DFT results

With PW6B95-D3(BJ)//ωB97X-D3(BJ), we obtain for the gas-phase protolysis TaH3Cp2 + CH3OH → TaH3(CH3O)Cp + CpH (remark: the same calculation in ωB97M-V missed its lab check on transition metals' reaction enthalpies) a heat of reaction ΔH at 298 K of 85.0 kJ mol⁻¹.
Calculations on NNb [Fm-3m] (under a constant hydrostatic tension of 2 GPa) with r²SCAN (remark: in r2SCAN the structure is unstable, or nearly so, even before it's strained) yield a lattice parameter along the a axis of 4.420 Å. In the lab, NNb (B1, Fm-3m) at ambient pressure shows a = 4.375 Å.